Formula, Symmetry, Case, Theory, Remark, Result
amorphous indium gallium oxide with an atomic In:Ga ratio of 1:1, -, "Ga atom (neighbours O at 1.82, 1.85 and 1.86 Å; H at 1.60 Å; nearest metal Ga at 3.05 Å; 1.6 Å from the defect) at interstitial H (charge -1; as H on metal; nearest metals Ga at 1.6 Å, In at 1.9 Å, Ga at 2.7 Å, In at 2.9 Å and Ga at 3.0 Å)", r2SCAN meta-GGA, "not checked against measurements; a learned potential made the glass; usually not the lowest form at this charge; without the cell's charged background, about 0.2 eV higher per unit of positive charge; with the core hole its sign may differ", "ΔE_B(Ga 1s, initial state) with respect to the pristine-film Ga average -0.02 eV; initial-state Ga 1s core-level binding energy shift relative to the same atom in the defect-free structure -0.26 eV"
overlayer of NO on Si-terminated Mo3Si(110), -, cell cross-section 1.35 nm^2, optB88-vdW//rev-vdW-DF2, "not checked against measurements; at best metastable in rev-vdW-DF2; a forced packing, past saturation", "coverage-averaged adsorption energy at 17.7/nm², per adsorbate, negative when stable -1.10 eV"
aqueous half-reaction [Cu(CH3O3S)(H2O)5]⁺ + e⁻ ⇌ [Cu(CH3O3S)(H2O)3] + 2 H2O, -, "ligand, in any protonation state: methanesulfonate", PBE0-D3(BJ)/SMD//B3LYP-D4 with no outer waters and a literature proton hydration energy, the same calculation in ωB97M-V/SMD missed its lab check; the method's mean absolute error on like measurements is 0.38 V, standard electrode potential relative to the standard hydrogen electrode (SHE) 0.40 V
CH3C(CH)CH3(ads) → CH3C(CH)CH2(ads) + H(ads) on the Cu(111) surface, -, -, optB88-vdW//rev-vdW-DF2, the same calculation in rev-vdW-DF2 missed its lab check, forward activation barrier from the adsorbed reactant 1.17 eV
reaction NbCl5(CO)(g) + e⁻ → NbCl5(g) + CO⁺(g) + 2e⁻, -, -, ωB97M-V//ωB97X-D3(BJ), not checked against measurements, 0 K thermochemical limit for the reaction 14.52 eV
low-density a-InGaZnO4 (ρ = 4.75 g/cm³), -, "O atom (bonded to 1 In and 2 Ga; 3.45 Å from the defect) at interstitial H (charge -1; as a hydroxyl; nearest metals In at 2.5 Å, Zn at 2.5 Å, In at 2.8 Å, Ga at 2.9 Å and In at 3.0 Å)", HSE06 on r²SCAN geometries, "such values missed their lab check; a learned potential made the glass; metals trap two of the electrons, and in HSE06 such forms are almost never as stable as charge +1", C_Q(¹⁷O) 5.42 MHz
5-layer WSe2 with AbA BcB AbA BaB AbA stacking, -, "site letters run upward through the stack, cations lowercase and anions uppercase", optB86b-vdW, not checked against measurements, unit-cell parameter frozen at the single-layer value 3.297 Å; interlayer E_bind (per interface) 25.13 meV/Å^2; electrostatic potential step Δφ across the slab (vacuum above minus below) 0.0 mV; 2D electric polarization along the upward surface normal 0.000 pC/m
4H-SiC, -, "P substituting for C, 4H polytype, charge +1, on the C site with 4 Si at 1.89 Å, atom: Si with 3 C at 1.85 Å and 1 P at 2.15 Å, 2.1 Å from the defect", PBEsol ΔSCF on r²SCAN geometries, such values missed their lab check; the frozen core may make Si's shifts 10 to 20% too large, Si 2p core-level shift relative to the same site in the perfect crystal 0.41 eV; Si 2p core-level binding energy shift relative to the average over Si sites in the perfect crystal 0.39 eV
gas-phase reaction Sc(Me-amd)3 → ScH(Me-amd)2 + CH3NC(CH3)NCH2, -, "Me-amd: N,N'-dimethylacetamidinate", optB88-vdW//PBE0-D3(BJ), not checked against measurements, ΔH_rxn at 298 K 306.0 kJ mol⁻¹
monoclinic HfO2, -, "interstitial Cu atom, charge +1, atom: Hf with 7 O at 2.09 to 2.22 Å and 1 Cu at 2.67 Å, 2.7 Å from the defect", HSE06 ΔSCF on r²SCAN geometries, "such values missed their lab check, which had only other elements; the frozen core may make Hf's shifts 10 to 20% too large", Hf 4f core-level shift (CLS) referenced to the ideal bulk crystal 0.25 eV
ScHCl2/Al3Sc(111) with mixed Al/Sc termination, -, -, r²SCAN+rVV10//rev-vdW-DF2, the same calculation in rev-vdW-DF2 missed its lab check, "formation energy with Sc(s), HCl(g) and H2(g) as reference states -5.55 eV"
an O vacancy near the interface of amorphous Al2O3 on β-Ga2O3(-201), -, "5.4 Å into the amorphous Al2O3 from interface 2, at a site bonded to 3 Al", TASK, one site in one model; a metastable level in HSE06; not converged with the cell's size; a lower structure may be missing; the same calculation in HSE06 missed its lab check, ε(+2/+1) − E_VBM(β-Ga2O3) 3.65 eV
HfF4(100) slab, -, "reaction Hf(NMe2)* + F* + HNMe2(g) → Hf(NMe2)2* + HF(g) at a top Hf atom (originally bonded to 6 F), 1.52 nm^2 surface supercell", ωB97M-V//r²SCAN+rVV10, not checked against measurements; a state may be metastable, ΔE_uptake of the ligand 0.92 eV
amorphous SiO2 (densified), -, "one Kr atom, bottleneck geometry for a single cell: centre to nearest atom of the empty glass 1.84 Å, ring composition 8 Si and 8 O, shortest guest–glass separation Kr···O 2.57 Å", transition-state theory on r²SCAN+rVV10, not checked against measurements; the glass is a bond-switching model; uncertain by an order of magnitude or more; a real film may be far more permeable, log10 P at 25 °C for that cell (dilute-gas permeability P in mol/(m·s·Pa)) -51.2; log10 P at 200 °C for that cell (dilute-gas permeability P in mol/(m·s·Pa)) -37.6; log10 P at 400 °C for that cell (dilute-gas permeability P in mol/(m·s·Pa)) -30.7; log10 P at 900 °C for that cell (dilute-gas permeability P in mol/(m·s·Pa)) -23.7
HfZrO4, Pc, "interstitial H, polar orthorhombic phase, Hf and Zr in alternate (001) planes, charge 0, spin 1/2, about C1 symmetry, nucleus: O with 2 Hf at 2.12 to 2.27 Å and 2 Zr at 2.14 to 2.22 Å, 2.22 Å from the atom with the most spin", r²SCAN on HSE06 geometries, this charge is never the stable one, spin density integrated over the atom's Voronoi cell 0.054 electrons
wurtzite GaN, P63mc, "Si on N's site, charge -1, no free-carrier scattering, 1e20 defects/cm³", r²SCAN + T-matrix and Boltzmann transport, this method missed its lab check on dopants that give free carriers; the change in the bonds probably reaches beyond the atoms calculated, mean phonon-defect scattering rate τ⁻¹ at 1 THz from the mass perturbation V_M alone 0.0018 ns⁻¹; mean phonon-defect scattering rate τ⁻¹ at 1.5 THz from the mass perturbation V_M alone 0.0092 ns⁻¹; mean phonon-defect scattering rate τ⁻¹ at 2 THz from the mass perturbation V_M alone 0.029 ns⁻¹; mean phonon-defect scattering rate τ⁻¹ at 3 THz from the mass perturbation V_M alone 0.16 ns⁻¹; mean phonon-defect scattering rate τ⁻¹ at 4 THz from the mass perturbation V_M alone 0.66 ns⁻¹; mean phonon-defect scattering rate τ⁻¹ at 6 THz from the mass perturbation V_M alone 0.84 ns⁻¹
orthorhombic NiSi, #62, "freestanding 0.67-nm-thick (010)-oriented thin film, 4 atomic planes, ordered array of 3.5 F adatoms per nm² on the upper surface", RPBE on rescaled r²SCAN geometries, not checked against measurements, "adsorption energy per F atom relative to ½ F2 (negative = bound, no ZPE) -4.04 eV"
alpha-Al2O3, #167, "interstitial Rh atom, total magnetic moment 0 μB for q = +3 and 1 μB for q = +2, metastable configuration at q = +3", DD-r²SCAN, such values missed their lab check, "E_rel (q = +3, from the q = +2 geometry) 1.71 eV; Huang–Rhys factor S for relaxation in charge state +3 from the geometry of charge state +2 21; effective phonon frequency ħΩ for charge state +3 in the +3/+2 configuration coordinate diagram 75 meV; E_rel (q = +2, from the q = +3 geometry) 1.81 eV; Huang–Rhys factor S for relaxation in charge state +2 from the geometry of charge state +3 23; effective phonon frequency ħΩ for charge state +2 in the +3/+2 configuration coordinate diagram 72 meV"
amorphous indium gallium zinc oxide with an atomic ratio of In:Ga:Zn = 2:3:1, -, "In atom (bonded to 6 O at 2.09 to 2.36 Å), quenched structure 2, no defects", LAK on r²SCAN geometries, "such values missed their lab check, which had only other elements; a learned potential made the glass", ¹¹⁵In C_Q 126 MHz
the reaction cyclo[CH2CH2CH2CH2CH2CH]* → cyclo[CH2CH2CH2CH2CHCH]* + H* on Al-terminated RuAl(100), -, -, r²SCAN+rVV10//rev-vdW-DF2, not checked against measurements, reaction energy at infinite separation of the adsorbed species 0.80 eV
"iPrOH adsorbed on a free monolayer of MoS2, with one top S in 16 missing", -, "not dissociated, surface concentration 0.72E14 cm-2", RPBE-D3//r²SCAN+rVV10, not checked against measurements, "energy of adsorption, negative when adsorption is favorable -0.42 eV"
"wurtzite AlN alloyed with Ca and Si at 8.33% and 8.33% of the cation sites, respectively", -, "biaxially strained (+2%) (0001) film, single Al40Ca4Si4N48 SQS, coherent polarization reversal through the layered hexagonal phase", r²SCAN+rVV10, not checked against measurements, polarisation switching barrier 320.7 meV per formula unit; energy difference between the reversed and initial states at fixed dopant positions 2.6 meV per formula unit; spontaneous polarization P_s (half the switched charge along c) 123.5 μC/cm2
amorphous SiBCN with 8% H (modelled as Si28B24N54C8H10), -, "reaction Si-C + NH3 → Si-NH2 + H-C of one molecule with one Si-C bond, at one 1.77 Å bond picked for a low transition state and for a low product, with the attacked Si bonded to 2 N and 1 C, and the leaving C to 1 B and 2 Si at angles of 110° and 117° to the bond", r²SCAN+rVV10, the glass is a bond-switching model; this glass's gap and easiest reactions may be those of defects, "calculated E_LUMO − E_HOMO at Γ for the starting cell without the molecule 2.67 eV; calculated cell bandgap at the Γ point with the molecule adjacent, prior to reaction 2.56 eV"
Si-rich a-SiN:H with 13 at.% H (Si52N56H16 model), -, "reaction Si-Si + HF → Si-F + H-Si of one molecule with one Si-Si bond, for cleavage of one 2.6 Å bond chosen for its low TS energy, with attack on Si bound to 2 N and 2 Si, the leaving-group Si joined to 1 N and 3 Si at 109°, 112° and 126° to the cleaved bond", r²SCAN+rVV10, "barely checked against measurements; the glass is a bond-switching model; probably about 0.2 eV too low, to judge by coupled cluster on molecules", barrier height ΔE‡ relative to the infinitely separated molecule and glass 0.22 eV; barrier height from the molecule's lowest-energy configuration adjacent to the bond 0.95 eV